InF3 (space group R-3c), -3% biaxial strain in the (0001) plane by r²SCAN (remark: doubtful: the pseudopotential, basis or grid may have caused an error) -> E_strain 3.571 meV atom⁻¹, avg. in-plane stress (+ = tension) -0.881 GPa
tetragonal AgCuHgSnTe4 (space group I-4, No. 82), +2.25% biaxial (001) strain at constant perpendicular cell length by r²SCAN -> E_strain 9.430 meV atom⁻¹, avg. in-plane stress (+ = tension) 2.069 GPa
wolframite-type MgO4W (space group P2/c, No. 13), (001) biaxial strain, ε = +0.5% by PBEsol -> E_strain 0.316 meV atom⁻¹, avg. in-plane stress (+ = tension) 1.246 GPa
Sr3Ru2O7 (space group I4/mmm), +2% biaxial strain in the (110) plane by PBEsol (remark: doubtful) -> E_strain 6.715 meV atom⁻¹, avg. in-plane stress (+ = tension) 4.094 GPa
Co2NiAl5 (space group I4mm), -2.4% uniaxial strain along [100] by EAM (force field) -> E_strain 4.726 meV atom⁻¹, applied uniaxial stress (σ > 0 for tension) -5.126 GPa
laitakarite (Bi4Se3), uniaxial ε_[11-20] = +2.4%, ε⊥ = 0 by r2SCAN+D3(BJ)-ATM -> E_strain 4.325 meV atom⁻¹, applied uniaxial stress (σ > 0 for tension) 1.818 GPa
TiRh2Al5 (space group Cm), -1.6% uniaxial strain along [001] by PET-MAD-S 1.6 (machine-learned potential) (remark: doubtful: it relaxed to a cell whose proportions differ from the given one's by over 8%) -> E_strain 1.400 meV atom⁻¹, applied uniaxial stress (σ > 0 for tension) -2.671 GPa
B20 GeRu, uniaxial strain ∥ [001]: +0.75% by r²SCAN -> E_strain 0.334 meV atom⁻¹, applied uniaxial stress (σ > 0 for tension) 1.072 GPa